MgAg2Al in Fm-3m
functional: LDA
density of states within about 0.2 eV of the Fermi level: 0.200 states/eV per atom
mean Fermi velocity: 13.53 10⁵ m/s

In5PAs2Sb2 in R3m, (0001) plane strained biaxially by +3%
functional: PBE
remark: doubtful
density of states within about 0.2 eV of the Fermi level: 0.054 states/eV per atom